Simulation summary

trigonal K<sub>2</sub>W<sub>3</sub>O<sub>9</sub> in P-3m1, -1.5% uniaxial strain along [11-20], other dimensions held; GGA-PBEsol; average nearest-neighbor distance ⟨d<sub>NN</sub>⟩ 2.038 Å; minimum first-shell coordination distance d<sub>min</sub> of O 1.916 Å; maximum first-shell O–neighbour separation r<sub>max</sub> 1.957 Å
orthorhombic ordered Hf<sub>0.25</sub>Zr<sub>0.75</sub>O<sub>2</sub> in Amm2, -3% biaxial strain in the (001) plane, other dimensions held; r²SCAN; average nearest-neighbor distance ⟨d<sub>NN</sub>⟩ 2.043 Å; minimum first-shell coordination distance d<sub>min</sub> of Zr 2.047 Å; maximum first-shell Zr–neighbour separation r<sub>max</sub> 2.052 Å
HfRhGe in P-62m, +2.25% biaxial strain in the (0001) plane, other dimensions held; r²SCAN; average nearest-neighbor distance ⟨d<sub>NN</sub>⟩ 2.646 Å; minimum first-shell coordination distance d<sub>min</sub> of Ge 2.567 Å; maximum first-shell Ge–neighbour separation r<sub>max</sub> 2.854 Å
orthorhombic Ta<sub>3</sub>VO<sub>10</sub> in Amm2, +1.5% shear strain between [001] and [100]; GGA-PBEsol; average nearest-neighbor distance ⟨d<sub>NN</sub>⟩ 1.820 Å; maximum first-shell O–neighbour separation r<sub>max</sub> 1.988 Å
wurtzite magnesium telluride, -4.5% biaxial strain in the (0001) plane, other dimensions held; GGA-PBEsol; average nearest-neighbor distance ⟨d<sub>NN</sub>⟩ 2.704 Å; minimum first-shell coordination distance d<sub>min</sub> of Mg 2.704 Å; maximum first-shell Mg–neighbour separation r<sub>max</sub> 2.716 Å
orthorhombic ordered Hf<sub>0.25</sub>Ti<sub>0.75</sub>N in Cmmm, +0.75% shear strain between [100] and [010]; r²SCAN; average nearest-neighbor distance ⟨d<sub>NN</sub>⟩ 2.143 Å; minimum first-shell coordination distance d<sub>min</sub> of Ti 2.127 Å; maximum first-shell Ti–neighbour separation r<sub>max</sub> 2.161 Å
monoclinic Pt<sub>3</sub>Pd<sub>4</sub>NiSi<sub>8</sub> in Pm, +3% uniaxial strain along [100], other dimensions held; LDA; average nearest-neighbor distance ⟨d<sub>NN</sub>⟩ 2.404 Å; minimum first-shell coordination distance d<sub>min</sub> of Pt 2.380 Å; maximum first-shell Pt–neighbour separation r<sub>max</sub> 2.923 Å
hexagonal CrTi<sub>6</sub>C<sub>4</sub>Al in P-6m2, +1% biaxial strain in the (0001) plane, other dimensions held; GGA-PBE; average nearest-neighbor distance ⟨d<sub>NN</sub>⟩ 2.239 Å; minimum first-shell coordination distance d<sub>min</sub> of Cr 2.826 Å; maximum first-shell Cr–neighbour separation r<sub>max</sub> 3.089 Å
kyanite (Al<sub>2</sub>SiO<sub>5</sub>) in P-1, +3% uniaxial strain along [001], other dimensions held; r²SCAN; average nearest-neighbor distance ⟨d<sub>NN</sub>⟩ 1.730 Å; minimum first-shell coordination distance d<sub>min</sub> of Si 1.629 Å; maximum first-shell Si–neighbour separation r<sub>max</sub> 1.658 Å
tetragonal CrTiN<sub>2</sub> in P4/mmm, -3% uniaxial strain along [001], other dimensions held; GGA-PBE; average nearest-neighbor distance ⟨d<sub>NN</sub>⟩ 2.028 Å; minimum first-shell coordination distance d<sub>min</sub> of Cr 2.028 Å; maximum first-shell Cr–neighbour separation r<sub>max</sub> 2.105 Å
cubic ScCd<sub>3</sub>C in Pm-3m, on the lattice of ScAg3C; LDA; average nearest-neighbor distance ⟨d<sub>NN</sub>⟩ 2.305 Å; average of the 2 shortest interatomic distances from the Cd site 2.128 Å
tetragonal Ca<sub>2</sub>CoAg in P4/mmm, +2% biaxial strain in the (001) plane, other dimensions held; GGA-PBEsol; average nearest-neighbor distance ⟨d<sub>NN</sub>⟩ 3.020 Å; minimum first-shell coordination distance d<sub>min</sub> of Ag 3.172 Å; maximum first-shell Ag–neighbour separation r<sub>max</sub> 3.605 Å
monoclinic ordered ZnS<sub>0.6</sub>Se<sub>0.4</sub> in Cm, +3% uniaxial strain along [001], other dimensions held; r²SCAN; average nearest-neighbor distance ⟨d<sub>NN</sub>⟩ 2.380 Å; minimum first-shell coordination distance d<sub>min</sub> of S 2.355 Å; maximum first-shell S–neighbour separation r<sub>max</sub> 2.390 Å
Al2PdAu in Fm-3m, on the lattice of Li2PdAu; LDA; average nearest-neighbor distance ⟨d<sub>NN</sub>⟩ 2.559 Å; average of the 8 shortest interatomic distances from the Al site 2.559 Å
monoclinic ordered Sn<sub>0.25</sub>Ge<sub>0.75</sub>Te in Cm, +2.4% biaxial strain in the (001) plane, other dimensions held; GGA-PBEsol; average nearest-neighbor distance ⟨d<sub>NN</sub>⟩ 2.858 Å; minimum first-shell coordination distance d<sub>min</sub> of Ge 2.818 Å; maximum first-shell Ge–neighbour separation r<sub>max</sub> 3.261 Å
Ba2SrTi3O9 in Cm, +1% biaxial strain in the (001) plane, other dimensions held; r²SCAN; average nearest-neighbor distance ⟨d<sub>NN</sub>⟩ 2.059 Å; minimum first-shell coordination distance d<sub>min</sub> of Sr 2.694 Å; maximum first-shell Sr–neighbour separation r<sub>max</sub> 2.986 Å
tetragonal PdNiGeSi in P4mm, +1.6% biaxial strain in the (100) plane, other dimensions held; GGA-PBEsol; average nearest-neighbor distance ⟨d<sub>NN</sub>⟩ 2.395 Å; minimum first-shell coordination distance d<sub>min</sub> of Ge 2.388 Å; maximum first-shell Ge–neighbour separation r<sub>max</sub> 2.849 Å
orthorhombic lanthanum gallium oxide (LaGaO<sub>3</sub>) in Imma, +1.5% biaxial strain in the (010) plane, other dimensions held; GGA-PBEsol; average nearest-neighbor distance ⟨d<sub>NN</sub>⟩ 2.075 Å; minimum first-shell coordination distance d<sub>min</sub> of La 2.394 Å; maximum first-shell La–neighbour separation r<sub>max</sub> 2.508 Å
Hf<sub>2</sub>Te<sub>2</sub>P, sheet; r²SCAN; average nearest-neighbor distance ⟨d<sub>NN</sub>⟩ 2.723 Å; thickness excluding van der Waals radii 6.524 Å; unit-cell parameter a 3.819 Å; average of the 6 shortest interatomic distances from the Hf site 2.748 Å
HgSe in Fm-3m, on the lattice of PbSe; GGA-PBEsol; average nearest-neighbor distance ⟨d<sub>NN</sub>⟩ 3.051 Å; average of the 6 shortest interatomic distances from the Hg site 3.051 Å
cubic K<sub>6</sub>NBr<sub>3</sub> in Fm-3m, on the lattice of K6NI3; GGA-PBEsol; average nearest-neighbor distance ⟨d<sub>NN</sub>⟩ 3.047 Å; average distance from the Br site to its first coordination shell 4.043 Å
trigonal TiTaNb<sub>2</sub>N<sub>4</sub> in P3m1, +3% biaxial strain in the (0001) plane, other dimensions held; r²SCAN; average nearest-neighbor distance ⟨d<sub>NN</sub>⟩ 2.217 Å; minimum first-shell coordination distance d<sub>min</sub> of N 2.197 Å; maximum first-shell N–neighbour separation r<sub>max</sub> 2.257 Å
orthorhombic Sb<sub>3</sub>AlAs<sub>4</sub> in Pmm2, on the lattice of In3AlAs4; GGA-PBE; average nearest-neighbor distance ⟨d<sub>NN</sub>⟩ 2.607 Å; average of the 4 shortest interatomic distances from the Sb site 2.784 Å
rhombohedral ordered Ga<sub>0.5</sub>Al<sub>0.5</sub>P in R3m, on the lattice of GaAlAs2; GGA-PBEsol; average nearest-neighbor distance ⟨d<sub>NN</sub>⟩ 2.456 Å; average of the 4 shortest interatomic distances from the P site 2.457 Å
orthorhombic molybdic oxide (MoO<sub>3</sub>) in Ama2; r²SCAN+D3(BJ) (remark: doubtful); average nearest-neighbor distance ⟨d<sub>NN</sub>⟩ 1.747 Å; unit-cell parameter a 6.637 Å; b-axis length 9.230 Å; lattice constant c 3.961 Å; average of the 4 shortest interatomic distances from the Mo site 1.792 Å
wurtzite aluminium antimonide, +2.4% biaxial strain in the (0001) plane, other dimensions held; GGA-PBE; average nearest-neighbor distance ⟨d<sub>NN</sub>⟩ 2.729 Å; minimum first-shell coordination distance d<sub>min</sub> of Sb 2.729 Å; maximum first-shell Sb–neighbour separation r<sub>max</sub> 2.745 Å
trigonal ordered WVSe<sub>0.5</sub>Te<sub>3.5</sub> in P3m1, on the lattice of W2Mo2SeTe7; rev-vdW-DF2; average nearest-neighbor distance ⟨d<sub>NN</sub>⟩ 2.686 Å; average of the 6 shortest interatomic distances from the V site 2.689 Å
monoclinic La<sub>2</sub>Pd<sub>2</sub>ZnSn in Pc, +2.4% biaxial strain in the (100) plane, other dimensions held; GGA-PBEsol; average nearest-neighbor distance ⟨d<sub>NN</sub>⟩ 2.748 Å; minimum first-shell coordination distance d<sub>min</sub> of La 3.034 Å; maximum first-shell La–neighbour separation r<sub>max</sub> 4.050 Å
SbAlSeTe<sub>2</sub>, sheet; GGA-PBEsol; average nearest-neighbor distance ⟨d<sub>NN</sub>⟩ 2.808 Å; thickness excluding van der Waals radii 6.638 Å; unit-cell parameter a 4.006 Å; average of the 6 shortest interatomic distances from the Al site 2.750 Å
monoclinic Hf<sub>5</sub>NbN<sub>6</sub> in C2/m, +1.5% biaxial strain in the (001) plane, other dimensions held; GGA-PBE; average nearest-neighbor distance ⟨d<sub>NN</sub>⟩ 2.255 Å; minimum first-shell coordination distance d<sub>min</sub> of Nb 2.309 Å; maximum first-shell Nb–neighbour separation r<sub>max</sub> 2.355 Å
HfSn2Se6, sheet, +0.75% biaxial strain in its plane; GGA-PBEsol; average nearest-neighbor distance ⟨d<sub>NN</sub>⟩ 2.689 Å; thickness excluding van der Waals radii 3.164 Å; minimum first-shell coordination distance d<sub>min</sub> of Hf 2.673 Å; maximum first-shell Hf–neighbour separation r<sub>max</sub> 2.704 Å
monoclinic CoNiGeSi in P2<sub>1</sub>, +2.4% uniaxial strain along [100], other dimensions held; GGA-PBE; average nearest-neighbor distance ⟨d<sub>NN</sub>⟩ 2.361 Å; minimum first-shell coordination distance d<sub>min</sub> of Co 2.317 Å; maximum first-shell Co–neighbour separation r<sub>max</sub> 2.905 Å